SevenNet-l3i5 (machine-learned potential) gives a Co dopant on a Pt site (Co_Pt) in SrPdPtAs₂ (Cmme, #67) (1 in 6) a substitutional energy of 0.51 eV.
PBEsol gives In₂GaSn₃ (I-4m2, #119) (remark: doubtful: it includes the strain energy of another functional's geometry) a ΔH_mix relative to GaSn (I-4m2) and InSn (I-4m2) of 12.47 meV atom⁻¹.
SevenNet-l3i5 (machine-learned potential) gives the (110) surface plane of InP (12.6 Å film) a surface energy σ of 0.57 J/m^2. Experiment gives it a surface energy of 0.86 J/m² (single crystal, (110) face, indentation bend fracture).
PW91 gives the (100) surface plane of HInO₂ (Pmn2₁, #31) (5.0 Å film) (remark: doubtful: it includes the strain energy of another functional's geometry) a surface energy σ of 1.33 J/m^2.
PBEsol predicts that a neutral interstitial N atom (Nᵢ) in anatase IrO₂ (I4₁/amd, #141) (30-atom cell) has a DOS within ~0.4 eV of EF of 0.486 states/eV per atom.
r2SCAN gives the (11-20) surface plane of Mg₂SSe (R-3m, #166) (5.6 Å film) an IP of 4.79 eV.
r2SCAN predicts that a Co dopant on a Ru site (Co_Ru) in RuS₂ (Pnnm, #58) (1 in 8) has a net spin magnetisation per cell of 1 Bohr magnetons and a maximum local spin moment of 1.098 Bohr magnetons.
PBE0@PBE gives a Sb dopant on a P site (Sb_P) (site 2 of 4) in InGa₃P₄ (R3m, #160) (1 in 16) a calculated widest band gap in the vicinity of the Fermi level of 2.052 eV and a calculated energy of the lowest unoccupied state relative to the highest occupied state of 2.052 eV.
PBEsol predicts that HfTiN₂ (P-3m1, #164) has a volume of 10.8 Å3/atom.
PBEsol predicts that Na₁₀In₂Se₇S (Pm, #6) has a theoretical density of 3.394 g/cm^3, an average nearest-neighbor distance of 2.711 Å, a cell parameter a of 6.905 Å, a lattice constant b of 9.157 Å, a c-axis length of 8.081 Å and a β (conventional cell) of 90.59 °.
PBE+D3 predicts that InGa₃Al₄P₆As₂ (Pm, #6) (remark: doubtful: it includes the strain energy of another functional's geometry) has an E_form of -0.47 eV atom⁻¹.
PBE gives a (110) thin film of CoGa (about 12 Å thick, with Hf for the outermost Ga) (remark: doubtful) a maximum local spin moment of 0.149 Bohr magnetons.
optB88-vdW predicts that the (11-20) surface plane of SnGeSeTe (R3m, #160) (8.5 Å film) (remark: doubtful: it includes the strain energy of another functional's geometry) has a surface energy σ of 0.39 J/m^2.
PBE predicts that the (110) surface plane of CsCl-type MgRh (8.8 Å film) has a DOS within ~0.2 eV of EF of 0.921 states/eV per atom.
r2SCAN gives MoN (P31c, #159) a DOS within ~0.4 eV of EF of 0.357 states/eV per atom.
PBE gives the (110) surface plane of TaNiSi (F-43m, #216) (7.9 Å film) a calculated electronic band gap of 0.00 eV.